Computed values

When the (115) surface of TcFe8 in Fmmm is calculated with DFT (r2SCAN), the vacuum work function is 4.45 eV. When BaNi2Si in Pmmn is calculated with DFT (r2SCAN), the volumetric mass density is 5.94 g cm⁻³, the decomposition energy ΔEd (compound minus competing phases) is -41 meV per atom, the cohesive energy of the solid is 4.47 eV atom⁻¹ and the DOS at the Fermi level is 0.40 per eV per atom. We ran r2SCAN+rVV10 on the (0001) surface of Pb3Bi2Po2S4 in R-3m and found that its ionization energy is 4.99 eV. We ran hybrid DFT (HSE06) on Li2Al2SiO6 in Cc and found that its average volume per atom is 10.6 Å3/atom. We ran r2SCAN+U on monoclinic Ga2O3 (spin-paired calculation) and found that its computed E_gap is 3.02 eV. In the lab, Ga2O3 (C2/m) shows a band gap of 4.8 eV. We ran r2SCAN+rVV10 on Na2HgSiTe4 in I-4 and found that its magnetic moment per atom is 0.00 Bohr magnetons per atom. We ran DFT (r2SCAN) on Ag3TaSe4 in P-43m and found that its modulus of rigidity is 10 GPa and its E-modulus is 25 GPa. When Nd5Sb3 in P63/mcm is calculated with DFT (r2SCAN), the volumetric mass density is 7.33 g cm⁻³, the decomposition energy ΔEd (compound minus competing phases) is -16 meV per atom and the DOS at the Fermi level is 0.76 per eV per atom. We ran vdW-DF3-opt2 on ZrTiTe4(001) surface in P2/m and found that its vacuum work function is 5.11 eV. When K2MgSnTe4 in I-42m is calculated with hybrid DFT (HSE06), the heat of formation is -0.87 eV atom⁻¹. When Zr5Al3N in P63/mcm is calculated with DFT (r2SCAN), the volumetric mass density is 5.53 g cm⁻³, the decomposition energy ΔEd (compound minus competing phases) is 53 meV per atom, the cohesive energy of the solid is 5.68 eV atom⁻¹ and the DOS at the Fermi level is 0.63 per eV per atom. We ran r2SCAN with independent particles and HSE06's gap, at long wavelengths on Cs2Ag2ZrTe4 in C222 (gap: HSE06, wavelength: 589, thickness: 500) and found that its n(0) (IPA) is 2.54 and its Δn(ω→0) in the IPA is 0.017. When Hg2SiS4 in I-42m is calculated with r2SCAN+rVV10, the heat of formation is -0.45 eV atom⁻¹. We ran DFT (r2SCAN) on Li5NbO5 in C2/c and found that its computed smallest valence-to-conduction band separation at the same k-point is 4.51 eV. When KLiMgTe2 in I-4m2 is calculated with DFT (r2SCAN), the bulk modulus is 20 GPa. We ran r2SCAN+rVV10 on LiNi2Cu3 in P4mm and found that its modulus of rigidity is 62 GPa and its E-modulus is 161 GPa. When Ga4As3N in P-43m is calculated with r2SCAN+rVV10, the average volume per atom is 19.2 Å3/atom. When FeB(010) surface in Cmcm is calculated with DFT (r2SCAN), the E_surf is 2.42 J/m^2. When ZrW2O8 in C2/m is calculated with optB86b-vdW, the volumetric mass density is 6.01 g cm⁻³ and the decomposition energy ΔEd (compound minus competing phases) is 58 meV per atom. Measurements on ZrW2O8 (P213) find a density of 5.08 g/cm³. When PaSnSb in I4/mmm is calculated with DFT (r2SCAN), the computed E_gap is 0.00 eV. When the (001) facet of sarabauite (CaSb10O10S6) is calculated with the study of adsorption in HSE06 (starting from r2SCAN's structures), the HSE06 adsorption energy of CO is -0.10 eV. We ran DFT (r2SCAN) on Sc2NbCrC3 in C2/m and found that its modulus of rigidity is 108 GPa and its E-modulus is 261 GPa. When Nd3GaO6 in Cmc21 is calculated with hybrid DFT (HSE06) (remark: 4f levels left out), the computed E_gap is 5.29 eV. When LaZrSbO6 in P312 is calculated with r2SCAN+rVV10, the bulk modulus is 140 GPa. We ran r2SCAN+rVV10 on Zr2Sb2H in C2/m and found that its modulus of rigidity is 65 GPa and its E-modulus is 160 GPa. We ran DFT (r2SCAN) on smithsonite (ZnCO3) and found that its electronic contribution to the dielectric constant from r2SCAN is 3.25. When a N vacancy defect in InN is calculated with the study of a defect (r2SCAN, against HSE06's band edges), the defect formation energy for a midgap Fermi level, minimized over the allowed atomic chemical potentials is 0.27 eV. We ran DFT (LDA) on Sc4HfN4 in I4/m and found that its modulus of rigidity is 136 GPa and its E-modulus is 331 GPa. We ran r2SCAN+rVV10 on PtC6N4H12Cl2 in P-1 and found that its modulus of rigidity is 6 GPa and its E-modulus is 16 GPa. When interstitial H in DyCu4Al8 in I4/mmm is calculated with revTPSS (remark: in a cell of 13 atoms), the single-atom hydrogen binding energy in the host is -0.69 eV and the V(host + one H atom) − V(host) is 2.7 Å³. We ran DFT (r2SCAN) on distorted 1T-NbTe2(001) surface and found that its E_surf is 0.08 J/m^2. We ran HSEsol on Ag4Zn7In4SbTe16 in I-4 and found that its computed E_gap is 0.00 eV.